Computed values

When Nb2ReAu (space group #129) is calculated with r2SCAN, the formation energy is -0.19 eV/atom.

We ran r2SCAN+rVV10 on MoHg6P13Te (space group #147) and found that its largest atomic moment is 1.75 μB, its magnetisation is 0.00 T, its size of the spin polarisation at Fermi level is 0.00 % and its lead of parallel spins over the best other order is -6 meV per magnetic atom.

When ordered NiGe0.5Si0.5(111) surface (space group #31) (slab: large) is calculated with RPBE, the adsorption energy of H by RPBE is -0.46 eV, the adsorption energy of S by RPBE is -1.09 eV and the adsorption energy of H less that of S by RPBE is 0.63 eV.

When Ga3Te2S (space group #63) is calculated with optB86b-vdW, the formation energy is -0.43 eV/atom.

When MnSn (space group #62) is calculated with r2SCAN, the shear modulus is 21 GPa and the Young's modulus is 56 GPa.

We ran r2SCAN on Sc2Ta2W3Re2 (space group #139) and found that its bulk modulus is 164 GPa.

When a neutral N monovacancy in Y2Si4N7 (space group #1) (N-rich conditions) is calculated with r2SCAN, the formation energy is 2.65 eV.

We ran r2SCAN on Ba2ScGaSe5 (space group #36) and found that its theoretical band gap is 1.63 eV.

We ran r2SCAN+rVV10 on the (0001) surface of MgPt2 (space group P-3m1) and found that its surface energy is 1.21 J/m2.

We ran r2SCAN+rVV10 on Nb3Mo2In2B5 (space group #63) and found that its bulk modulus is 175 GPa.

We ran r2SCAN on Nd3Sc2Ga3O12 (space group Ia-3d) and found that its shear modulus is 80 GPa and its Young's modulus is 205 GPa.

We ran r2SCAN on Pd3S(101) surface (space group #63) and found that its surface energy is 1.14 J/m2.

When CsMg4SbTe3(001) surface (space group #4) (atoms: as cut) is calculated with r2SCAN+rVV10, the semilocal ionisation energy is 3.75 eV and the semilocal electron affinity is 1.47 eV.

When ZnIn2SiP4 (space group I-4) is calculated with r2SCAN+rVV10, the shear modulus is 44 GPa and the Young's modulus is 112 GPa.

When thortveitite-type In2Si2O7 is calculated with DD-r2SCANH with spin-orbit coupling, the excess of the least direct gap over the band gap by DD-r2SCANH is 0.12 eV.

We ran r2SCAN+rVV10 on Ta8Se17 (space group C2/m) (no spin) and found that its formation energy is -0.85 eV/atom.

When HfNi2Pt (space group P4/mmm) is calculated with r2SCAN, the shear modulus is 103 GPa and the Young's modulus is 266 GPa.

We ran r2SCAN on TlGaTi4O10(110) surface (space group #87) and found that its surface energy is 0.52 J/m2.

When MoRe2B(010) surface (space group #63) is calculated with PBEsol, the work function is 5.11 eV.

When Ac2O3 (space group #164) is calculated with r2SCAN, the formation energy is -3.60 eV/atom.

We ran r2SCAN on Mg3Pt3Au2Be (space group #189) and found that its volume is 15.3 Å³/atom.

When LaPtAl (space group #62) is calculated with r2SCAN, the density is 9.18 g/cm³, the energy above competing phases is -21 meV/atom, the cohesive energy is 5.53 eV/atom and the states at Fermi level is 0.42 per eV per atom.

We ran r2SCAN on SrCa2O3 (space group #139) and found that its density is 3.98 g/cm³, its energy above competing phases is 40 meV/atom and its cohesive energy is 5.51 eV/atom.

When Mo2Re3O2N8H5 (space group #8) is calculated with r2SCAN+rVV10, the formation energy is -0.65 eV/atom.

We ran r2SCAN on Ti6PdAu (space group Pm-3) and found that its shear modulus is 63 GPa and its Young's modulus is 164 GPa.

When Ir3Be2Al(10-12) surface (space group #164) is calculated with r2SCAN, the work function is 4.60 eV.

When Fe3Ni6H8 (space group #12) is calculated with r2SCAN, the net magnetic moment is 0.00 μB/atom.

When the (331) surface of MoNi6Si (space group Fm-3m) is calculated with r2SCAN, the surface energy is 2.21 J/m2.

We ran r2SCAN+rVV10 on NaHf4AlSb2N2 (space group #194) and found that its net magnetic moment is 0.00 μB/atom.

We ran r2SCAN on Mg4Zn3O7 (space group #173) and found that its density is 4.07 g/cm³, its energy above competing phases is 61 meV/atom and its cohesive energy is 4.56 eV/atom.

We ran a fit to the RPA's screening (on r2SCAN's bands) on Li2Ba2AgAsTe2 (space group P3m1) and found that its inverse range of the screening is 1.14 Å⁻¹.

We ran r2SCAN+rVV10 on CdIn2SnP4 (space group I-4) and found that its volume is 25.3 Å³/atom.